compound	space group	system	theory	remark	energy per atom referenced to the Pm-ordered phase with 36% unlike pairs [meV per atom]
ordered GaTe0.625Se0.375	Pm	Pm-ordered, unlike-pair fraction 47%	B3PW91	doubtful: it includes the strain energy of another functional's geometry	-4.150